Simulation summary

(100) SnAg₃ surface in I4/mmm, 8.4 Å slab by HSE06 hybrid DFT → theoretical band gap 0.00 eV; vs observed: bulk SnAg3 (Pmmn): band gap 0 eV (a metal, no gap)
Au₄Rh in I4/m by HSE06 hybrid DFT → theoretical band gap 0.00 eV
(110) Cd₂Rb₂SSe₂ surface in C2/m, 12.2 Å slab by HSE06 hybrid DFT → theoretical band gap 2.52 eV
Sc₂CF₂ in R-3m, free-standing 2D crystal, 2L by HSE06+D3 → theoretical band gap 1.91 eV
B3NPAs in Cm by SG4 → theoretical band gap 0.00 eV
PoHgSe₂ in C2/m, free-standing 2D crystal, 3L by rVV10 → theoretical band gap 0.30 eV
(11-20) GaAgAu₂Sc₄ surface in R-3m, 4.7 Å slab by HSE06 hybrid DFT → theoretical band gap 0.00 eV
MoPt5Cu4 in P4/mmm, (101) surface, 8.2 Å film by HSE06 hybrid DFT → theoretical band gap 0.00 eV
Ti3Nb3GeSi2 in P-62m, (10-10) surface, 5.9 Å film by r²SCAN+D3(BJ) → theoretical band gap 0.00 eV
(100) Zn₂AuBaSi surface in I4mm, 6.6 Å slab by HSE06 hybrid DFT → theoretical band gap 0.00 eV
Ba2SrCaSe3S in Pm by HSE06 hybrid DFT → theoretical band gap 2.85 eV
Zr₄AsN₂S in P-6m2 by OFR2 → theoretical band gap 0.00 eV